First-principles data

[r²SCAN+rVV10] (110)-oriented silicon in which every top surface atom carries one H atom, etch step (*Si)(*SiH)2Si• + SF4(g) → (*Si)(*SiH)2SiF + SF3(g) (the dangling bond taking F from SF4), simulation cell of 1.25 nm² (remark: a structure isn't fully relaxed): ZPE correction to the reaction energy (separated reactants → separated products) = -0.04 eV